First-principles data

Crystal, Case, Theory, Remark, EB(Ru 3d5/2) − EB(substrate Ru 3d5/2) [eV]
pristine RuAl (110) facet, "surface Ru atom (bonded to 6 Al and 4 Ru, and to C and O of the adsorbate; 0.1 Å above the adsorbate-free surface's top heavy atom; one of 3 alike) beside intact adsorbed dicobalt hexacarbonyl tert-butylacetylene, coverage 1.00 × 10¹⁴ cm⁻²", PBEsol ΔSCF on r2SCAN+rVV10 geometries, "its lab check passed, but had no case like this; at best metastable, as a reacted form is lower", 0.29